Calculated properties

Within RPBE on r2SCAN geometries, Li at an Ta site in a-Ta50N32O18 (mean over sites) (remark: not checked against measurements; a learned potential made the glass; other atoms move most in some hops; sites were chosen for an easy hop of the host's atom) is found to have a migration barrier into a neighboring Ta vacancy of 0.23 eV. Within PBEsol on r2SCAN geometries, Y at an Ta site in a-TaC (mean over sites) (remark: not checked against measurements; a learned potential made the glass; some hops end in hardly any well; sites were chosen for an easy hop of the host's atom) is found to have a migration barrier into a neighboring Ta vacancy of 0.46 eV.